Simulation summary

With r2SCAN+rVV10, we obtain for Ba6PS2I3 (C2/m, no. 12) an elastic constant C11 of 57.8 GPa, an elastic constant C12 of 17.9 GPa, an elastic constant C13 of 26.9 GPa, an elastic constant C22 of 57.6 GPa, an elastic constant C23 of 26.8 GPa and an elastic constant C33 of 46.5 GPa.
With DFT-r2SCAN, we obtain for Nb5VRh2 (P-4m2) an elastic constant C11 of 399 GPa, an elastic constant C12 of 119 GPa, an elastic constant C13 of 116 GPa, an elastic constant C33 of 385 GPa, an elastic constant C44 of 70.2 GPa and an elastic constant C66 of 70.4 GPa.
With DFT-r2SCAN, we obtain for Pd8PtSb2 (Immm, no. 71) an elastic constant C44 of 75.5 GPa, an elastic constant C55 of 43.8 GPa and an elastic constant C66 of 51.0 GPa.
Calculations on La3Au2Zn (P4/mmm, no. 123) with DFT-r2SCAN yield an elastic constant C11 of 91.5 GPa, an elastic constant C12 of 50.4 GPa, an elastic constant C13 of 47.5 GPa, an elastic constant C33 of 86.9 GPa, an elastic constant C44 of 22.1 GPa and an elastic constant C66 of 28.1 GPa.
Calculations on CuMg14ZnO16 (Pmmm, no. 47) with DFT-r2SCAN yield an elastic constant C11 of 294 GPa, an elastic constant C12 of 105 GPa, an elastic constant C13 of 113 GPa, an elastic constant C22 of 316 GPa, an elastic constant C23 of 98.3 GPa and an elastic constant C33 of 279 GPa.
With DFT-r2SCAN, we obtain for YPd9In2 (P4/mmm, no. 123) an elastic constant C11 of 180 GPa, an elastic constant C12 of 133 GPa, an elastic constant C13 of 139 GPa, an elastic constant C33 of 180 GPa, an elastic constant C44 of 73.7 GPa and an elastic constant C66 of 66.0 GPa.
With DFT-r2SCAN, we obtain for Ir3CuZn4 (I4/mmm, no. 139) an elastic constant C11 of 342 GPa, an elastic constant C12 of 93.5 GPa, an elastic constant C13 of 177 GPa, an elastic constant C33 of 253 GPa, an elastic constant C44 of 116 GPa and an elastic constant C66 of 38.9 GPa.
With DFT-r2SCAN, we obtain for TiVIr6 (P4/mmm, no. 123) an elastic constant C11 of 653 GPa, an elastic constant C12 of 114 GPa, an elastic constant C13 of 236 GPa, an elastic constant C33 of 534 GPa, an elastic constant C44 of 273 GPa and an elastic constant C66 of 150 GPa.
With DFT-r2SCAN, we obtain for Pd2Se (C2/c, no. 15) an elastic constant C11 of 172 GPa, an elastic constant C12 of 107 GPa, an elastic constant C13 of 126 GPa, an elastic constant C22 of 165 GPa, an elastic constant C23 of 109 GPa and an elastic constant C33 of 197 GPa.
With DFT-r2SCAN, we obtain for Sr2HfGeO6 (P4/mmm, no. 123) an elastic constant C11 of 345 GPa, an elastic constant C12 of 90.1 GPa, an elastic constant C13 of 92.4 GPa, an elastic constant C33 of 362 GPa, an elastic constant C44 of 109 GPa and an elastic constant C66 of 109 GPa.
With r2SCAN+rVV10, we obtain for La3AsS2 (Immm, no. 71) an elastic constant C11 of 139 GPa, an elastic constant C12 of 24.4 GPa, an elastic constant C13 of 80.7 GPa, an elastic constant C22 of 197 GPa, an elastic constant C23 of 24.1 GPa and an elastic constant C33 of 136 GPa.
Calculations on SrCaAuSb (F-43m, no. 216) with r2SCAN+rVV10 yield an elastic constant C11 of 98.0 GPa, an elastic constant C12 of 21.1 GPa and an elastic constant C44 of 18.1 GPa.
With DFT-r2SCAN, we obtain for PdAg8Au3 (P2/m, no. 10) an elastic constant C44 of 25.8 GPa, an elastic constant C55 of 30.6 GPa, an elastic constant C66 of 36.0 GPa, an elastic constant C15 of 13.1 GPa, an elastic constant C25 of -14.2 GPa and an elastic constant C35 of 3.6 GPa.
Calculations on TaNiB (Cmcm, no. 63) with DFT-r2SCAN yield an elastic constant C44 of 143 GPa, an elastic constant C55 of 248 GPa and an elastic constant C66 of 163 GPa.
Calculations on ScPd2Zn2 (C2/m, no. 12) with DFT-r2SCAN (remark: elastically unstable) yield an elastic constant C44 of 20.1 GPa, an elastic constant C55 of 38.6 GPa, an elastic constant C66 of 24.5 GPa, an elastic constant C15 of -22.1 GPa, an elastic constant C25 of -27.2 GPa and an elastic constant C35 of -9.7 GPa.
With DFT-r2SCAN, we obtain for TiPt3Cu2 (Cmmm, no. 65) an elastic constant C11 of 303 GPa, an elastic constant C12 of 174 GPa, an elastic constant C13 of 182 GPa, an elastic constant C22 of 315 GPa, an elastic constant C23 of 183 GPa and an elastic constant C33 of 294 GPa.
With DFT-r2SCAN, we obtain for MgRh2Si (Fm-3m) an elastic constant C11 of 337 GPa, an elastic constant C12 of 132 GPa and an elastic constant C44 of 84.8 GPa.
Calculations on CaY3Al2 (Pmma, no. 51) with DFT-r2SCAN yield an elastic constant C44 of 28.6 GPa, an elastic constant C55 of 39.6 GPa and an elastic constant C66 of 39.9 GPa.
With r2SCAN+rVV10, we obtain for C8H4O6U (C2/c, no. 15) an elastic constant C11 of 26.3 GPa, an elastic constant C12 of 13.3 GPa, an elastic constant C13 of 23.2 GPa, an elastic constant C22 of 53.9 GPa, an elastic constant C23 of 41.8 GPa and an elastic constant C33 of 82.3 GPa.
Calculations on La2Ni2O5 (C2/c) with r2SCAN+U yield an elastic constant C46 of 2.2 GPa.
Calculations on TiTaW4 (Cmmm) with DFT-r2SCAN yield an elastic constant C44 of 83.1 GPa, an elastic constant C55 of 128 GPa and an elastic constant C66 of 87.5 GPa.
With DFT-r2SCAN, we obtain for YHfCoAs2 (P63mc, no. 186) an elastic constant C11 of 234 GPa, an elastic constant C12 of 101 GPa, an elastic constant C13 of 63.9 GPa, an elastic constant C33 of 185 GPa and an elastic constant C44 of 81.8 GPa.
With DFT-r2SCAN, we obtain for CaPdGe2 (Cmcm) an elastic constant C11 of 95.6 GPa, an elastic constant C12 of 64.1 GPa, an elastic constant C13 of 48.4 GPa, an elastic constant C22 of 145 GPa, an elastic constant C23 of 84.2 GPa and an elastic constant C33 of 117 GPa.
Calculations on Ba3Al2Sn4 (C2/m, no. 12) with DFT-r2SCAN yield an elastic constant C46 of -3.4 GPa.